## CaSr5SeTe5 in Cm
DFT-PBEsol results
formation enthalpy: -1.8 eV/atom

## Al6CuRu3 in Amm2
r2SCAN+D3(BJ)-ATM results
formation enthalpy: -0.6 eV/atom

## Ba4As in Pm-3m
DFT-PBEsol results
formation enthalpy: -0.4 eV/atom

## Zn2IrY8 in C2/m
PET-OMat-S (machine-learned potential) results
formation enthalpy: -0.3 eV/atom

## CoNi4Cu3 in P3m1
DFT-HSE06 results
remark: doubtful
formation enthalpy: 0.0 eV/atom

## MnSc3S4 in Pm-3m
PET-OMat-S (machine-learned potential) results
formation enthalpy: -1.5 eV/atom

## Bi4S3OTe2 in C222
DFT-HSE06 results
remark: doubtful: it includes the strain energy of another functional's geometry
formation enthalpy: -0.2 eV/atom

## HgCd5Mg2Te8 in Cm
WC results
remark: doubtful: it includes the strain energy of another functional's geometry
formation enthalpy: -0.5 eV/atom

## Ti8MnWCo2 in C2/m
DFT-PBEsol results
formation enthalpy: -0.2 eV/atom

## Ba2FeNbO6 in Fm-3m
DFT (LDA) results
remark: not the ground state; doubtful: it includes the strain energy of another functional's geometry
formation enthalpy: -3.0 eV/atom

## Cd5Mg2S5Se2 in Cm
revTPSS results
remark: doubtful: it includes the strain energy of another functional's geometry
formation enthalpy: -0.8 eV/atom

## In5P4Sb in I-4m2
DFT-PBEsol results
formation enthalpy: -0.1 eV/atom

## Al5AsTe4 in Immm
DFT (LDA) results
formation enthalpy: -0.3 eV/atom

## Cu3Ni2Y2 in C2/m
DFT-PBEsol results
formation enthalpy: -0.3 eV/atom

## benitoite-type BaSi4O9
r2SCAN+rVV10 results
formation enthalpy: -3.2 eV/atom

## In4Te3S in Pm
PET-MAD-S 1.6+D3(BJ) (machine-learned potential) results
remark: doubtful: it relaxed to a cell whose proportions differ from the given one's by over 8%
formation enthalpy: -0.5 eV/atom

## BaPtAl2 in Cmcm
DFT-HSE06 results
remark: doubtful: it includes the strain energy of another functional's geometry
formation enthalpy: -0.9 eV/atom

## TaMo2Se4S2 in Cm
rev-vdW-DF2 results
formation enthalpy: -0.8 eV/atom

## Zn4Ag4Au5 in I4/m
SG4 results
remark: doubtful: it includes the strain energy of another functional's geometry
formation enthalpy: -0.1 eV/atom

## Hf3Sb in I-4
PET-OMat-S (machine-learned potential) results
formation enthalpy: -0.4 eV/atom

## Zn8Mg12SrBa in P-6m2
DFT-HSE06 results
formation enthalpy: -0.1 eV/atom

## GaFe2Ti3 in P4/mmm
DFT-HSE06 results
remark: doubtful: it includes the strain energy of another functional's geometry
formation enthalpy: -0.1 eV/atom

## Pt2Co5 in C2/m
MACE-MPA-0 (machine-learned potential) results
formation enthalpy: -0.1 eV/atom

## Cu2Ag7 in R-3
vdW-DF2 results
remark: doubtful: it includes the strain energy of another functional's geometry
formation enthalpy: 0.2 eV/atom